formula; symmetry; system; method; remark; result; lab value
Sc4Te4Se; C2/m; (31-2) surface; r2SCAN+rVV10; -; surface energy per unit area 0.53 J/m²; -
CuHg2GaSe4; I-42m; -; r2SCAN meta-GGA; -; bulk modulus 58 GPa; -
LaPt3Al2; P6/mmm; -; r2SCAN with the RPA's correction; -; average vacancy-set energy with RPA correction 1.41 eV; -
ScZr2Bi; I-4; -; r2SCAN+rVV10; -; formation energy -0.40 eV atom⁻¹; -
triclinic Mo₃In₁₇SbO₃₆; P1; -; HSE06 hybrid DFT; -; volume 12.4 A^3/atom; -
monoclinic V₅TaC₄; C2/m; -; r2SCAN meta-GGA; -; volume 10.8 A^3/atom; -
O1-nickel(IV) oxide; -; point defect Al_Ni; the study of a defect (r2SCAN+rVV10, against HSE06's band edges, with one trapped carrier's self-interaction removed); -; ΔHf of the defect at EF = E_VBM + Eg/2 in its most favorable growth limit 1.30 eV; -
orthorhombic GaHo; Cmcm; -; r2SCAN meta-GGA; 4f moments left out; "maximum magnetic moment on an individual atom 0.08 μB; magnetisation μ0M 0.06 T; abs(P(EF)) 37 %; energy advantage of parallel spin alignment over the best alternative arrangement 7 meV per magnetic atom"; ordered moment 8.8 μB (CrB type, for Ho, 3 K, neutron powder diffraction)
(111) orthorhombic Ga₃LaBaO₇ surface; Cmm2; -; r2SCAN meta-GGA; -; surface energy per unit area 1.10 J/m²; -
hcp Co; P63/mmc; (10-11) surface; r2SCAN meta-GGA; -; surface energy per unit area 2.46 J/m²; Co (β (HCP), P63/mmc): mean surface energy 2.1 J/m²
(001) monoclinic PdHfGe surface; P2₁/m; -; r2SCAN meta-GGA; -; surface energy per unit area 1.89 J/m²; -
(0001) rhombohedral TiGeO₃ surface; R3̄; -; r2SCAN+U+rVV10; -; VBM depth below vacuum 5.61 eV; -
Cu2In2Te3S; C2; interstitial Al; a hydrogen-like model (on r2SCAN+rVV10's band mass); a hydrogen-like estimate; donor transition level below the conduction band minimum 0.01 eV; -
tetragonal Zr₂Sr₃O₇; I4/mmm; -; r2SCAN meta-GGA; -; formation energy -3.45 eV atom⁻¹; -
(0001) trigonal Pt₂LiTe₃ surface; P3̄m1; -; r2SCAN+rVV10; -; VBM depth below vacuum 4.70 eV; -
tetragonal SnAg₄Te₅; I4̄; neutral point defect V_Ag; r2SCAN+rVV10; -; vacancy-induced change in total magnetic moment 0.00 μB; -